First-principles data

## 3C-silicon carbide, copper dopant on a silicon site (Cu_{Si}), defect conc. 1E20/cm³, zero charge, 3 unpaired e⁻
PBEsol (partly with r2SCAN force constants) + T-matrix and Boltzmann transport results
remark: the same calculation in r2SCAN missed its lab check; leaves out scattering by the defect's spin or reorientation; may not be converged in the phonon mesh; from a small supercell, whose images affect the defect strongly
lattice thermal conductivity at 300 K (with only the defect's mass change): 275 W/(m K)
lattice thermal conductivity at 300 K (with only the defect's force-constant change): 295 W/(m K)